Calculated properties

KNa3O2 (Imma) by DFT-r2SCAN -> E_mix (ref. K₂O and Na₂O, both P42/mnm) 26.96 meV per atom
potassium sodium oxide KNaO (#65) by SevenNet-0+D3(BJ) (machine-learned potential) -> E_mix (ref. K₂O and Na₂O, both P42/mnm) 14.85 meV per atom